First-principles data

| crystal | symmetry | expt. | functional | remark | result |
|---|---|---|---|---|---|
| rutile SnO2 | P42/mnm | - | r2SCAN+D3 | the highest polar mode's | zone-center transverse-optic mode frequency ω$_{TO}$ 607 1/cm |
| GdFeO3 perovskite | - | - | r2SCAN+D3 | the highest polar mode's | zone-center transverse-optic mode frequency ω$_{TO}$ 542 1/cm |
| tetragonal WOCl$_4$ | I4 | - | BLYP | the highest polar mode's | zone-center transverse-optic mode frequency ω$_{TO}$ 829 1/cm |
| brucite (Mg(OH)$_2$) | - | - | BLYP | the highest polar mode's | zone-center transverse-optic mode frequency ω$_{TO}$ 3735 1/cm |
| rock salt KBr | Fm-3m | zone-centre TO phonon 113 cm⁻¹ (rock-salt, single crystal, from assignment of second-order Raman spectra) | HSEsol | - | zone-center transverse-optic mode frequency ω$_{TO}$ 114 1/cm |
| α-Sn | Fd-3m | zone-centre TO phonon 6 THz, or 200 cm⁻¹ (α, 90 K, inelastic neutron scattering), zone-centre LO phonon 200 cm⁻¹ (298 K, semiconducting form) | vdW-DF2 | - | zone-center transverse-optic mode frequency ω$_{TO}$ 153 1/cm; zone-centre longitudinal optic mode frequency 153 1/cm |
| rhombohedral CdCl$_2$ | R-3m | - | HSE | the highest polar mode's | zone-center transverse-optic mode frequency ω$_{TO}$ 207 1/cm |
| osbornite (TiN) | - | - | PET-MAD, harmonic, on a structure that the potential relaxed and DFT didn't | - | zone-center transverse-optic mode frequency ω$_{TO}$ 535 1/cm |